When ZnNiAlO4 (C2/c) is calculated with HSE06, the computed band gap is 1.91 eV.